Simulation summary

r²SCAN+rVV10//rev-vdW-DF2 run on reaction RuO(Cp)* → Ru(Cp)* + O* on Ru(0001) (remark: this method puts whole depositions too far uphill) finished: energy of reaction with all species adsorbed separately = -0.71 eV
r²SCAN+rVV10//rev-vdW-DF2 run on *SiF₂ → *SiF + *F over Mo(321) (remark: not checked against measurements) finished: energy of reaction with all species adsorbed separately = -0.94 eV